Computed values

Task: estimate the DFT-r2SCAN result for Pt3Zn7 (space group C2/m).
Answer: per-atom electron population of the occupied Pt(5d) states 9.4, occupied Pt 5d band center relative to the Fermi level -3.64 eV, per-atom electron population of the occupied Zn(3d) states 10 and occupied Zn 3d band center relative to the Fermi level -7.80 eV

Task: estimate the r2SCAN+rVV10 shifted to the HSE06 gap result for C14H20N6NiS4 (space group P-1).
Answer: calculated blueshift of the absorption onset from the bandgap 0.29 eV, photon energy hν at the 10 per micron onset of direct absorption 2.52 eV, direct optical absorption coefficient α at λ = 589 nm 0.00 per μm and ideal solar cell efficiency η (thickness L = 0.5 μm, direct absorption) 10.7 %